{"compound": "wurtzite AlN", "space_group": "P63mc", "system": "Mg on Al's site next to Zn on Al's site, charge +1, spin 3/2, about C1 symmetry, nucleus: Zn with 4 N at 1.92 to 2.07 Å, part of the defect, 4.92 Å from the atom with the most spin", "method": "HSE06", "remark": "the ground state is unsure; the isotropic part lacks core polarization", "⁶⁷Zn principal hyperfine coupling constant (smallest in magnitude) [MHz]": -41.3, "⁶⁷Zn principal hyperfine coupling constant (intermediate in magnitude) [MHz]": -43.9, "⁶⁷Zn HFC tensor eigenvalue of greatest magnitude [MHz]": -49.2}
{"compound": "cubic indium sesquioxide", "system": "Ti–Zn complex (TiIn–ZnIn), charge +1, spin 1/2, on the In site with 6 O at a mean 2.19 Å and the In site with 6 O at a mean 2.19 Å, about C1 symmetry, nucleus: Zn with 4 O at 1.98 to 2.13 Å, part of the defect, 2.68 Å from the atom with the most spin", "method": "HSE06", "remark": "a lower, rearranged state exists; the isotropic part lacks core polarization", "⁶⁷Zn principal hyperfine coupling constant (smallest in magnitude) [MHz]": -13.9, "⁶⁷Zn principal hyperfine coupling constant (intermediate in magnitude) [MHz]": -16.7, "⁶⁷Zn HFC tensor eigenvalue of greatest magnitude [MHz]": -17.3}
{"compound": "zinc monoxide", "system": "Bi-for-Zn substitution (BiZn), charge +2, spin 1/2, about C3v symmetry, nucleus: Zn with 4 O at 1.92 to 2.05 Å, 2.05 Å from the atom with the most spin, mean of 6 alike", "method": "HSE06", "remark": "the isotropic part lacks core polarization", "⁶⁷Zn principal hyperfine coupling constant (smallest in magnitude) [MHz]": -2.19, "⁶⁷Zn principal hyperfine coupling constant (intermediate in magnitude) [MHz]": -3.02, "⁶⁷Zn HFC tensor eigenvalue of greatest magnitude [MHz]": -3.37}